PBEsol predicts that Zr-doped monoclinic HfO2 (P21/c) with 25% of cation sites substituted (stress-free, Hf24Zr8O64 SQS supercell, one configuration) (remark: not checked against measurements) has a relative energy with respect to the ferroelectric Pca2_1 phase of -58.5 meV per formula unit.
PBEsol predicts that yttrium-doped tetragonal ZrO2 (space group P42/nmc) with Y on 12.5% of its cation sites and compensating vacancies on 3.12% of its O sites (stress-free, Zr28Y4O62 SQS supercell, one configuration) (remark: the same calculation in r2SCAN+rVV10 missed its lab check; a more distorted form of the stress-free polar phase is lower) has a relative energy with respect to the ferroelectric Pca2_1 phase of -49.0 meV per formula unit.
PBEsol predicts that scandium-doped o-HfO2 (Pbcn), dopant content 12.5% of cation sites, compensating oxygen-vacancy content 3.12% of oxygen sites (stress-free, Hf28Sc4O62 SQS supercell, one configuration) (remark: not checked against measurements) has a relative energy with respect to the ferroelectric Pca2_1 phase of 78.9 meV per formula unit.
r2SCAN gives tetragonal (P42/nmc) ZrO2 with Y on 6.25% of the cation sites, Ce on 3.12% of the cation sites and compensating vacancies on 1.56% of the O sites (stress-free, one quasi-random Zr29Y2CeO63 cell) (remark: the same calculation in r2SCAN+rVV10 missed its lab check) a relative energy with respect to the ferroelectric Pca2_1 phase of 1.9 meV per formula unit.
r²SCAN+rVV10 predicts that Sn-doped Pbcn HfO2 (18.8 cat.% Sn) (stress-free, Hf26Sn6O64 SQS supercell, one configuration) (remark: not checked against measurements) has a relative energy with respect to the ferroelectric Pca2_1 phase of -5.2 meV per formula unit.
LDA gives vacancy-compensated Sc-doped ZrO2 in the antipolar Pbca structure, 12.5% Sc on cation sites, 3.12% V_O on O sites (stress-free, Zr28Sc4O62 SQS supercell, one configuration) (remark: not checked against measurements; the polar phase is strongly distorted) a relative energy with respect to the ferroelectric Pca2_1 phase of 1.9 meV per formula unit.
r2SCAN gives antipolar Pbca ZrO2 co-doped with 6.25% Al on the cation sublattice and 3.12% F on the anion sublattice (stress-free, Zr30Al2O62F2 SQS supercell, one configuration) (remark: not checked against measurements) a relative energy with respect to the ferroelectric Pca2_1 phase of 11.3 meV per formula unit.
LDA gives gallium-doped tetragonal ZrO2 (space group P42/nmc) with Ga on 12.5% of its cation sites and compensating vacancies on 3.12% of its O sites (stress-free, Zr28Ga4O62 SQS supercell, one configuration) (remark: the same calculation in r2SCAN+rVV10 missed its lab check; the polar phase is strongly distorted; the tetragonal cell is distorted, and is tetragonal only on average) a relative energy with respect to the ferroelectric Pca2_1 phase of -46.9 meV per formula unit.
PBEsol gives the tetragonal polymorph of HfO2 (P42/nmc) with 6.25% of its cation sites taken by In and 6.25% by Nb (stress-free, Hf28In2Nb2O64 SQS supercell, one configuration) (remark: the same calculation in r2SCAN+rVV10 missed its lab check; the tetragonal cell is distorted, and is tetragonal only on average) a relative energy with respect to the ferroelectric Pca2_1 phase of 59.5 meV per formula unit.
LDA predicts that vacancy-compensated Gd-doped ZrO2 in the antipolar Pbca structure, 18.8% Gd on cation sites, 4.69% V_O on O sites (stress-free, Zr26Gd6O61 SQS supercell, one configuration) (remark: not checked against measurements; the polar phase is strongly distorted; a more distorted form of the stress-free polar phase is lower; the antipolar phase is strongly distorted; a more distorted form of the stress-free antipolar phase is lower) has a relative energy with respect to the ferroelectric Pca2_1 phase of -13.6 meV per formula unit.
r²SCAN+rVV10 predicts that ZrO2, tetragonal, S.G. P42/nmc, 3.12% of cation sites occupied by Sn (stress-free, Zr31SnO64 SQS supercell, one configuration) (remark: this method missed its lab check) has a relative energy with respect to the ferroelectric Pca2_1 phase of 26.2 meV per formula unit.
r2SCAN gives antipolar orthorhombic (Pbca) Hf0.5Zr0.5O2 with Al on 6.25% of the cation sites and compensating vacancies on 1.56% of the O sites (stress-free, one quasi-random Hf15Zr15Al2O63 cell) (remark: not checked against measurements) a relative energy with respect to the ferroelectric Pca2_1 phase of 4.3 meV per formula unit.
HSE06 on r²SCAN+rVV10 geometries gives antipolar Pbca ZrO2 with cation-site fractions of 12.5% V and 3.12% compensating vacancies (stress-free, Zr27V4O64 SQS supercell, one configuration) (remark: not checked against measurements) a relative energy with respect to the ferroelectric Pca2_1 phase of 62.3 meV per formula unit.
r2SCAN gives monoclinic (P21/c) ZrO2 with Ge on 3.12% of the cation sites and uncompensated vacancies on 1.56% of the O sites (stress-free, one quasi-random Zr31GeO63 cell) (remark: not checked against measurements) a relative energy with respect to the ferroelectric Pca2_1 phase of -39.2 meV per formula unit.
HSE06 on r²SCAN+rVV10 geometries gives HfO2:Y,Sc (Pbcn, cation fractions 3.12% Y and 3.12% Sc, compensating V_O on 1.56% of O sites) (stress-free, Hf30YScO63 SQS supercell, one configuration) (remark: not checked against measurements) a relative energy with respect to the ferroelectric Pca2_1 phase of 22.0 meV per formula unit.
HSE06 on r²SCAN+rVV10 geometries gives Cd-doped m-Hf0.5Zr0.5O2 (P21/c), 9.38 cat% Cd, with 4.69% compensating O vacancies (stress-free, Zr15Hf14Cd3O61 SQS supercell, one configuration) (remark: not checked against measurements; the polar phase is strongly distorted; a more distorted form of the stress-free polar phase is lower) a relative energy with respect to the ferroelectric Pca2_1 phase of -50.4 meV per formula unit.
HSE06 on r²SCAN+rVV10 geometries predicts that the tetragonal polymorph of ZrO2 (P42/nmc) with 12.5% of its cation sites taken by Gd and 12.5% by Nb (stress-free, Zr24Gd4Nb4O64 SQS supercell, one configuration) (remark: the same calculation in r2SCAN+rVV10 missed its lab check) has a relative energy with respect to the ferroelectric Pca2_1 phase of -30.5 meV per formula unit.
LDA predicts that t-Hf0.5Zr0.5O2 (space group P42/nmc) co-doped with 6.25% Gd and 6.25% Sc on cation sites plus 3.12% compensating V_O per O site (stress-free, Hf14Zr14Gd2Sc2O62 SQS supercell, one configuration) (remark: the same calculation in r2SCAN+rVV10 missed its lab check; the polar phase is strongly distorted) has a relative energy with respect to the ferroelectric Pca2_1 phase of -18.0 meV per formula unit.
r²SCAN+rVV10 gives antipolar orthorhombic Pbca ZrO2 with an uncompensated oxygen-vacancy concentration of 3.12% of O sites (fully relaxed Zr32O62 supercell) (remark: not checked against measurements) a relative energy with respect to the ferroelectric Pca2_1 phase of -16.1 meV per formula unit.
PBEsol gives P42/nmc tetragonal ZrO2:(La,F), La on 12.5% of cation sites, F on 6.25% of anion sites (stress-free, Zr28La4O60F4 SQS supercell, one configuration) (remark: the same calculation in r2SCAN+rVV10 missed its lab check; the tetragonal cell is distorted, and is tetragonal only on average) a relative energy with respect to the ferroelectric Pca2_1 phase of 6.3 meV per formula unit.
r²SCAN+rVV10 gives tetragonal (P42/nmc) HfO2 with Ni on 6.25% of the cation sites and compensating vacancies on 3.12% of the O sites (stress-free, one quasi-random Hf30Ni2O62 cell) (remark: this method missed its lab check; the tetragonal cell is distorted, and is tetragonal only on average) a relative energy with respect to the ferroelectric Pca2_1 phase of 11.7 meV per formula unit.
LDA predicts that tetragonal (P42/nmc) Hf0.5Zr0.5O2 with Y on 6.25% of the cation sites, Ti on 3.12% of the cation sites and compensating vacancies on 1.56% of the O sites (stress-free, one quasi-random Zr15Hf14Y2TiO63 cell) (remark: the same calculation in r2SCAN+rVV10 missed its lab check) has a relative energy with respect to the ferroelectric Pca2_1 phase of -8.4 meV per formula unit.
r²SCAN+rVV10 gives non-polar orthorhombic (Pbcn) Hf0.5Zr0.5O2 with Sc on 12.5% of the cation sites and Ta on 12.5% of the cation sites (stress-free, one quasi-random Hf12Zr12Sc4Ta4O64 cell) (remark: not checked against measurements) a relative energy with respect to the ferroelectric Pca2_1 phase of 52.8 meV per formula unit.
HSE06 on r²SCAN+rVV10 geometries predicts that Te-doped antipolar orthorhombic Pbca Hf0.5Zr0.5O2 with 6.25% of the cation sites occupied by Te (stress-free, Hf15Zr15Te2O64 SQS supercell, one configuration) (remark: not checked against measurements) has a relative energy with respect to the ferroelectric Pca2_1 phase of 0.6 meV per formula unit.